DFT results

Q: What does mBEEF give for GaAlInNAs2 [P1] (remark: doubtful: it includes the strain energy of another functional's geometry)?
A: The alloy formation enthalpy from the Cm parent compounds InAl2NAs2 and InGa2NAs2 is 11.93 meV per atom.